Computed values

r²SCAN-D4//ωB97X-D3(BJ) predicts that the reactant complex of the gas-phase protolysis Ir(acac)3 + HCl → Ir(acac)2Cl + Hacac (singlet; Hacac: acetylacetone (enol), acac: acetylacetonate) (remark: not checked against measurements) has a H(298 K) − ΣH(free reactants, 298 K) of -35.5 kJ mol⁻¹. r²SCAN-D4//ωB97X-D3(BJ) predicts that the encounter complex in the gas-phase protolytic reaction of ScCl3 with HI yielding ScCl2I and HCl (singlet) (remark: not checked against measurements) has a H(298 K) − ΣH(free reactants, 298 K) of -55.3 kJ mol⁻¹. PW6B95-D3(BJ)//ωB97X-D3(BJ) predicts that the product complex of the vapor-phase ligand redistribution MoO2Cl2 + AlI3 → MoO2ClI + AlClI2 (singlet) (remark: not checked against measurements) has a H(298 K) − ΣH(free reactants, 298 K) of -108.2 kJ mol⁻¹. ωB97M-V//ωB97X-D3(BJ) predicts that an intermediate of the gas-phase reaction Al(CH3CH(CH3)O)(CH3)2 + Si(OH)3(Si(OH)3) → Al(Si(OH)3)(CH3)2 + Si(OH)3(OCH(CH3)2) (singlet, whose only reacting bonds are the old Al-O and the new Si-O; second reactant: a molecular model of an oxygen vacancy, which is an Si-Si bond; surface modeled: silica) (remark: not checked against measurements) has a H(298 K) − ΣH(free reactants, 298 K) of -87.5 kJ mol⁻¹.